According to DFT (PBEsol), an α-In2Se3-structured In2S3 single layer (relaxed from a polar start, fourfold metal below and sixfold above) (remark: not checked against measurements; another form is lower than the polar one) has a cell parameter a of 3.861 Å, a thickness d (outermost atomic plane to outermost atomic plane) of 6.35 Å, a height of the middle anion above the metals' mean of 0.391 Å, an out-of-plane polarization P_2D (positive upward) of -13.28 pC/m and a V(top vacuum) − V(bottom vacuum) of -1.500 V. At the r²SCAN-D4//ωB97X-D3(BJ) level, the gas-phase dissociation MoCp(CO)2(NO) → MoCp(CO)2 + NO (remark: not checked against measurements) shows a bond dissociation energy at 0 K of 3.78 eV. According to transition-state theory on HSE06-D3(BJ)//r²SCAN+rVV10, the reaction C3H7O* + H* → iPrOH at a full inhibitor layer of isopropanol (bound by iPrOH + OH* → C3H7O* + H2O; 3.6 per nm²) on a-Al2O3 slab with 7.2 surface OH per nm² (1.11 nm² cell) (remark: r2SCAN+rVV10 missed its lab check on layers' densities and losses; one patch of a glass that a learned potential made; the slab has a lower form) has a log10 of the net turnover frequency in s⁻¹ at 150 °C, neglecting competing reactions of 3.2, a log10 of the net turnover frequency in s⁻¹ at 250 °C, neglecting competing reactions of 5.1, a log10 of the net turnover frequency in s⁻¹ at 350 °C, neglecting competing reactions of 6.4 and a log10 of the net turnover frequency in s⁻¹ at 450 °C, neglecting competing reactions of 7.2. At the r2SCAN meta-GGA level, an In atom (neighbours O at 2.09, 2.11, 2.17, 2.20 and 2.23 Å; nearest metal In at 3.06 Å; 4.45 Å from the defect) at an O vacancy (charge +1; the missing O was bonded to 2 In and 2 Zn; nearest metals Zn at 2.0 Å, In at 2.1 Å, In at 2.3 Å, Zn at 2.5 Å and In at 3.2 Å) in amorphous 1:1:2 indium-gallium-zinc oxide (remark: a learned potential made the glass; this form is never the stable one in HSE06) shows a s-projected atomic spin population (PAW sphere) of 0.005 electrons, a p contribution to the atom's net spin in its projector augmented-wave (PAW) sphere of 0.002 electrons and a d-orbital spin population in the atom's PAW sphere of 0.000 electrons. According to RPBE//rev-vdW-DF2, the CH3CH(CH3)C(CH3)CH3 adsorbate on Ru(0001) (remark: the same calculation in rev-vdW-DF2 missed its lab check; some starts fell apart, so it may be short-lived) has a reaction energy of formation from gaseous CH4 and gaseous H2 of 5.74 eV. According to r²SCAN-D4//ωB97X-D3(BJ), gaseous ZnMe(nBu) (name: butyl(methyl)zinc) (remark: this method's mean absolute error is over its lab check's limit) has an ionisation energy (vertical) of 8.56 eV. According to r2SCAN meta-GGA, C on B's site next to C on B's site in BN [F-43m] (charge +1, Cs symmetry, atom: the defect's C with the longer distance to its nearest N, with 3 N as neighbours) has a largest principal self-force constant with all other atoms frozen of 45.3 eV/Å², an on-site IFC (intermediate axis, other atoms fixed) of 44.6 eV/Å² and a lowest eigenvalue of the single-atom Hessian (all other atoms frozen) of 18.4 eV/Å². According to ωB97M-V/SMD//B3LYP-D4, aqueous In-Sb scission with HBr as the etching species (InCl2(H2O)-SbH2 cluster for InSb) (3 further explicit waters, etchant at 1 mol/L, its parts already together, a path on which the metal first binds the new group) (remark: this method missed its lab check; includes the metal's uptake of water; the metal may hold too few waters) has a G(product complex) − G(separated reactants) at 25 °C of -1.9 kJ mol⁻¹. At the HISS level, the N-for-O substitution in amorphous In-Ga oxide with 2 In to every 1 Ga (at an O site originally bonded to Ga at 1.86 Å, Ga at 1.94 Å, In at 2.26 Å) (remark: a learned potential made the glass; not checked against measurements, and a related check on crystals missed; a single hole may be bound too weakly; one site in one model) shows a defect correlation energy U_eff of -0.77 eV. According to LAK + Boltzmann transport with a constant relaxation time, orthorhombic Cu4Ge4Sc3 [Immm, orthorhombic] (r2SCAN structure, axes a < b < c) (remark: the same calculation in r2SCAN missed its lab check on Hall coefficients for a constant mean free path; a component's sign depends on the scattering that is assumed; so anisotropic that a polycrystal's value can lie far from the mean) has an ordinary Hall effect (OHE) coefficient in a weak a-axis magnetic field at 295 K (negative for electrons) of 6.59 ×10⁻¹⁰ m³/C, a low-field ordinary Hall constant at 295 K for a field applied along the b direction (positive if hole-like) of -1.68 ×10⁻¹⁰ m³/C, a low-field ordinary Hall coefficient RH at 295 K for B ∥ c of 10.5 ×10⁻¹⁰ m³/C and a direction-averaged ordinary low-field Hall coefficient RH at 295 K (negative for electrons) of 5.13 ×10⁻¹⁰ m³/C. At the scalar-relativistic LDA level, an isolated pair of neutral H and Ca atoms (lowest electronic state found, head-on collision, by centre-of-mass energy) (remark: not checked against measurements) shows a r_min at 1 eV of 1.275 Å, a r_min at 3 eV of 1.153 Å, a r_min at 10 eV of 0.917 Å, a r_min at 30 eV of 0.669 Å, a r_min at 100 eV of 0.4424 Å and a r_min at 300 eV of 0.2716 Å. At the rev-vdW-DF2 level, In in place of one Co atom 4.1 Å below the Al/Co-terminated CoAl(110) surface shows an In height above the topmost atoms of the clean surface of -4.03 Å, a distance of In from the ideal lattice position of 0.11 Å, an In–Al nearest-neighbour distance of 2.60 Å, an In–Co nearest-neighbour distance of 2.77 Å, a net charge on indium (Bader partitioning) of -0.84 e and a maximum host-atom displacement Δr_max of 0.29 Å. According to LAK on r²SCAN geometries, an O atom (bonded to 1 In and 3 Zn; 3.39 Å from the defect) at an O vacancy holding one H (charge -1; as H on metal; the missing O was bonded to 4 Zn; nearest metals Zn at 1.3 Å, Zn at 1.7 Å, Zn at 1.7 Å, Zn at 2.8 Å and In at 3.3 Å) in amorphous oxide of In and Zn in the atomic ratio 1:3 (remark: such values missed their lab check; a learned potential made the glass; it may ionize in a larger cell; metals trap two of the electrons, and in HSE06 such forms are almost never as stable as charge +1; includes a lasting rearrangement of the glass) has a ¹⁷O C_Q of 1.31 MHz. At the DD-r²SCAN level, Nb at a substitutional site (NbGe) in diamond-cubic Ge (net spin 1 μB at charge 0 and 2 μB at charge -1) (remark: such values missed their lab check) shows an E_rel (q = 0, from the q = -1 geometry) of 0.03 eV, a mean number of phonons emitted (Huang–Rhys factor) on relaxing in charge state 0 from the charge -1 geometry of 1.9, an effective mode energy in charge state 0, one-dimensional 0/-1 configuration coordinate of 16 meV, an E_rel (q = -1, from the q = 0 geometry) of 0.03 eV, a mean number of phonons emitted (Huang–Rhys factor) on relaxing in charge state -1 from the charge 0 geometry of 1.9 and an effective mode energy in charge state -1, one-dimensional 0/-1 configuration coordinate of 16 meV. At the PBE0-D3(BJ)//ωB97X-D3(BJ) level, the gas-phase dissociative electron attachment e⁻ + AlMe2(vinyl) → AlMe2 + C2H3⁻ (remark: not checked against measurements) shows a 0 K thermochemical limit for the reaction of 3.22 eV. According to r2SCAN meta-GGA, an In atom (bonded to 6 O; to 5 O without the defect; 3.56 Å from the defect) at an O vacancy holding one H (charge -1; as H on metal; the missing O was bonded to 2 In, 1 Ga and 1 Zn; nearest metals In at 1.5 Å, In at 1.8 Å, In at 2.6 Å, In at 2.8 Å and Ga at 3.4 Å) in amorphous 2:3:1 indium-gallium-zinc oxide (remark: such values missed their lab check, which had only other elements; a learned potential made the glass; metals trap two of the electrons, and in HSE06 such forms are almost never as stable as charge +1) has an indium-115 quadrupolar coupling C_Q of 170 MHz and an electric-field-gradient (EFG) asymmetry η of 0.65.